First-principles data

HfTiGe₂O₈ [No. 8], nitrogen dopant on an oxygen site (site 4 of 8), 1 in 24
functional: DFT-r2SCAN
substitution energy E_sub: 4.65 eV

Au2Cu13 [P-1], Pd substituting for Au, 1 in 4
functional: DFT-HSE06
substitution energy E_sub: -0.44 eV

Ca4O3F2 [C2/m], Cl substituting for O (6-fold site), 1 in 9
functional: DFT-HSE06
remark: doubtful: two programs disagree under PBEsol
substitution energy E_sub: 3.58 eV

TaW3S5Se3 [P3m1], Nb substituting for W (site 1 of 3), 1 in 9
functional: HSE06+D3(BJ)
substitution energy E_sub: -1.07 eV

Zr₂Ni₂P₃ [No. 2], platinum dopant on a nickel site (site 1 of 2), 1 in 8
functional: DFT-r2SCAN
substitution energy E_sub: 0.41 eV

silver indium telluride [No. 122], selenium dopant on a tellurium site, 1 in 16
functional: DFT-r2SCAN
substitution energy E_sub: -0.25 eV

lithium orthoniobate [No. 217], yttrium dopant on a niobium site, 1 in 4
functional: DFT (LDA)
remark: doubtful: it includes the strain energy of another functional's geometry
substitution energy E_sub: 5.20 eV

delafossite silver indium oxide, tantalum dopant on an indium site, 1 in 7
functional: DFT-PBEsol
substitution energy E_sub: -2.31 eV